PBEsol run on chlorine substituting for cobalt at the Σ5 (310)[001] symmetric tilt grain boundary in fluorite CoSi₂, 0.89 nm² per solute atom (remark: not checked against measurements) finished: E_seg,min (from a substitutional site in bulk CoSi₂, negative if bound) = -0.45 eV